Compound & Symmetry & Case & Theory & Remark & Result \\
\hline
Si(100)-(2×1), with one F on each dimer atom & - & etch step (*Si)2(*SiF)SiF + NH3(g) → (*Si)2(*SiF)Si(NH2) + HF(g) (NH3 replacing F), 1.18 nm² cell & HSE06-D3(BJ)//r2SCAN+rVV10 with a ωB97M-V cluster correction & not checked against measurements & adsorption energy before reaction (negative if bound) -0.55 eV; reaction energy (from the separated reactants to the separated products) 0.52 eV; reaction energy (from the separated reactants to the adsorbed products, before desorption) -0.01 eV; desorption energy of the gaseous product 0.52 eV \\
isolated neutral Tc–Pb diatomic system & - & lowest state found, classical two-body scattering using the repulsive portion of V(R), COM collision energy & scalar-relativistic CCSD(T) & not checked against measurements; a point of its curve is missing; less sure, as one determinant describes the pair poorly & momentum-transfer cross section (at 100 eV) 5.74 Å²; momentum-transfer cross section (at 300 eV) 3.68 Å²; momentum-transfer cross section (at 1000 eV) 2.11 Å²; momentum-transfer cross section (at 3000 eV) 1.18 Å² \\
CH$_3$CH$_2$CH$_3$(ads) → CH$_3$CH$_2$CH$_2$(ads) + H(ads) on the Ru(10$\bar{1}$1) surface & - & - & r2SCAN+rVV10//rev-vdW-DF2 & not checked against measurements & reaction energy (each species adsorbed separately) -0.68 eV \\
slab model of the orthorhombic Pca21 Hf$_{0.5}$Zr$_{0.5}$O$_2$ (100) surface (free-standing, 6 cation layers) & - & polar axis c, Hf and Zr in alternate planes, 1×2 cell, bare, doped with 1 Ti for Hf per 51 Å² cell, dopants in the outermost cation layer at the face with the lower vacuum level before doping & one-shot HSE06 on r2SCAN+rVV10 orbitals and geometries & the same calculation in r2SCAN+rVV10 missed its lab check; the doped film is only metastable with the dopants in the middle & segregation energy from the film's middle (negative if favorable) -0.700 eV per Ti \\
hydrogenated amorphous silicon carbon nitride (SiCN:H) with 39 at.% H (model composition Si$_{36}$N$_{22}$C$_{28}$H$_{54}$) & - & one CO molecule, diffusion bottleneck in a single cell, its center 2 Å from the closest atom of the guest-free glass, closest contact d(C–H) = 2.14 Å & rev-vdW-DF2 on r2SCAN+rVV10 geometries & not checked against measurements; the glass is a bond-switching model; for the intact gas, which may also react with the glass & barrier to permeation (highest point of the easiest path through the glass, relative to the free gas) 0.43 eV; barrier to diffusion (highest point of the easiest path through the glass, relative to the lowest site) 0.61 eV \\
LaSi2 & I41/amd & interstitial La, in an open site, not as a dumbbell, lowest such form found & r2SCAN + dilute-defect thermodynamics & not checked against measurements & effective (Arrhenius) formation energy at 300 °C (stoichiometric crystal) 7.99 eV; effective (Arrhenius) formation energy at 300 °C (0.2 at.% excess La) 6.48 eV; effective (Arrhenius) formation energy at 300 °C (0.2 at.% excess Si) 8.75 eV \\
tetragonal Co$_2$CaSi$_2$ & I4/mmm, #139 & - & RPBE + Boltzmann transport & the same calculation in r2SCAN missed its lab check & phonon-limited resistivity at 373 K (along a) 19.7 μΩ cm; phonon-limited resistivity at 373 K (along c) 12.8 μΩ cm; phonon-limited resistivity at 373 K (averaged over directions) 16.7 μΩ cm \\
an adatom of Au on the Se face on free-standing monolayer WSSe (Janus 2H) & - & - & rev-vdW-DF2 & - & most stable charge with Fermi level in mid gap 0.00 e \\
amorphous indium-zinc oxide (1:3 In:Zn) & - & O atom (bonded to 4 Zn; 2.93 Å from the defect) at interstitial H (charge -1; as H on metal; nearest metals Zn at 1.7 Å, Zn at 1.7 Å, Zn at 2.5 Å, Zn at 2.7 Å and Zn at 2.8 Å) & HSE06 on r2SCAN geometries & such values missed their lab check; a learned potential made the glass; usually not the lowest form at this charge & quadrupole coupling C_Q of ¹⁷O -2.49 MHz \\
two Sc atoms substituting for Al, paired, at the 180° domain wall on (10$\bar{1}$0) in wurtzite AlN & - & IDB* (zigzag) domain wall, defect charge 0, positions (0.333, 0.667, 0) and (-0.667, -0.333, 0) in units of the non-polar parent lattice vectors, 185 Å² of wall per defect & PBEsol on r2SCAN+rVV10 geometries & not checked against measurements & binding energy to the wall (positive if they attract) 0.083 eV; size of its energy difference between the two domains 0.000 eV \\
bare Mo(110) slab & - & C atom (in CH3In; bonded to 3 H and In) of reacted InMe3 (split into CH3In (on Mo) and 2 × CH3 (on Mo)), surface concentration Γ = 0.89 nm⁻² & PBEsol ΔSCF on r2SCAN+rVV10 geometries & its lab check passed, but had no case like this; other products may be lower; a charge-transfer final state, so the main line may lie higher & core-level C 1s binding energy (from the Fermi level, calibrated to one measured line) 283.66 eV \\
the gas-phase reaction Hf(CH3O)3Cp + Si(OH)(NH2)3 → Hf(OSi(NH2)3)(CH3O)3 + CpH & - & second reactant: a molecular model of a silanol on nitride; surface modeled: silicon nitride & transition-state theory with Eckart tunneling on PBE0-D3(BJ)//ωB97X-D3(BJ) & not checked against measurements; another of the model's groups binds in the highest saddle, which may lie too low & log10 of the rate constant in cm³ molecule⁻¹ s⁻¹ (100 °C, high-pressure limit) -18.1; log10 of the rate constant in cm³ molecule⁻¹ s⁻¹ (200 °C, high-pressure limit) -17.9; log10 of the rate constant in cm³ molecule⁻¹ s⁻¹ (300 °C, high-pressure limit) -17.8; log10 of the rate constant in cm³ molecule⁻¹ s⁻¹ (400 °C, high-pressure limit) -17.7 \\
reaction TiCpCl3(g) + 9/2 [AlH(CH3)2]2(g) → TiAl(s) + AlCp(g) + 6 Al(CH3)3(g) + AlCl3(g) + 9/2 H2(g) & - & - & CCSD(T) with measured sublimation enthalpies and rev-vdW-DF2's formation energy of the solid & - & reaction enthalpy at 298 K 4.18 eV \\
H-terminated Ge(100)-(2×1) (one H per dimer atom) & - & band of the Ge-H stretch of GeH bonded to three Ge (one mode per cell) at the reacting site after the step Ge-H* + HfCl4 → Ge-HfCl3* + HCl, supercell cross-section 1.3 nm² & rev-vdW-DF2 & the product may have lower forms & harmonic wavenumber 1952 cm-1 \\
gas-phase reaction AlMe2(OEt) → AlMe2 + OEt & - & - & r2SCAN-D4//PBE0-D3(BJ) & not checked against measurements & bond dissociation enthalpy at 298 K 457.0 kJ/mol \\
tetragonal TaP (tantalum phosphide) & I4$_1$md, #109 & free-standing (112) nanofilm (thickness 1.74 nm), asymmetric slab of 16 atomic layers, Ta-terminated top surface, T = 300 K, transport along [1$\bar{1}$0] & PBEsol on rescaled r2SCAN geometries & not checked against measurements; functionals differ widely on its moments & ballistic conductance per width (Fermi level shifted by -0.2 eV) 3.34 G₀/nm; ballistic conductance per width (Fermi level shifted by -0.1 eV) 4.13 G₀/nm; ballistic conductance per width (Fermi level shifted by +0.1 eV) 3.15 G₀/nm; ballistic conductance per width (Fermi level shifted by +0.2 eV) 3.78 G₀/nm \\
(111)-oriented CoSi$_2$ with a bare surface ending in the atomic planes Si, Co, Si & - & I atom (bonded to Si, and to Co of the surface) of intact adsorbed SiH2I2, surface concentration Γ = 0.91 nm⁻² & RPBE ΔSCF on r2SCAN+rVV10 geometries & its lab check passed, but had no case like this; at best metastable, as a reacted form is lower & core-level I 3d5/2 binding energy (from the Fermi level, calibrated to one measured line) 620.45 eV \\
RuAl & Pm-3m & Mg on Al's site at the top of the slip by [001] on (110) & PBEsol on r2SCAN geometries & not checked against measurements; the straight path's top, though a path that relaxes sideways is lower & segregation energy (on the site nearest the fault plane, negative if bound) -0.165 eV; segregation energy (on the lowest site near the fault, negative if bound) -0.169 eV \\
rock-salt SnAs & Fm-3m & - & r2SCAN + Boltzmann transport with electron-phonon scattering & this method missed its lab check on Hall coefficients for a constant mean free path; the phonons aren't converged & ordinary weak-field Hall coefficient at 295 K (negative if electron-like) -2.16 ×10⁻¹⁰ m³/C; phonon-limited Hall mobility at 295 K 23 cm²/(V s) \\
amorphous SiO2 with 4.1 OH per nm² & - & reaction OH* + Hacac → acac* + H2O (Hacac = acetylacetone (enol)), 1.45 nm² cell & ωB97M-V//r2SCAN+rVV10 & not checked against measurements; one patch of a glass that a learned potential made; the slab has a lower form & reaction energy (from the separated reactants to the adsorbed products) -0.16 eV; reaction energy (from the separated reactants to the separated products) 0.33 eV; desorption energy of the gaseous product 0.49 eV \\
gas-phase dissociation Fe(OH)(Me-amd)⁺ → Fe(OH)⁺ + Me-amd & - & Me-amd: N,N'-dimethylacetamidinato & ωB97M-V//ωB97X-D3(BJ) & not checked against measurements & dissociation energy at 0 K 4.37 eV \\
β-gallium oxide & C2/m, #12 & v$_{Ga}$, Ga site, CN = 4 (O), d$_{avg}$ = 1.84 Å, M = 2 μB (q = -1), 1 μB (q = -2), metastable at q = -2 & r2SCAN meta-GGA & one charge is never the lowest (negative U); such energies were too low in their lab check & vertical emission energy if radiative (electron capture at charge -1) 0.88 eV; vertical photoionization energy (electron release from charge -2) 2.56 eV \\
amorphous InGaZnO$_4$ with a low mass density of 4.75 g cm⁻³ & - & O atom (neighbours Ga at 1.84 Å (which has 4 O), Zn at 1.98 Å (4 O), In at 2.11 Å (5 O); 3.14 Å from the defect) at an O vacancy (charge +2; the missing O was bonded to 2 In and 1 Ga; nearest metals In at 2.2 Å, Ga at 2.3 Å, Zn at 2.8 Å and In at 3.3 Å) & LAK ΔSCF on r2SCAN geometries & not checked against measurements; a learned potential made the glass; includes a lasting rearrangement of the glass; without the cell's charged background, about 0.2 eV higher per unit of positive charge & core-level O 1s binding-energy shift (relative to its element's mean in the defect-free film) 0.17 eV \\
amorphous In-Ga-Zn oxide (In:Ga:Zn = 2:2:1) & - & Ga atom (bonded to 4 O at 1.79 to 1.88 Å), defect-free, quenched sample 3 & r2SCAN with semicore states & such values missed their lab check; a learned potential made the glass & quadrupole coupling C_Q of ⁷¹Ga -26.6 MHz \\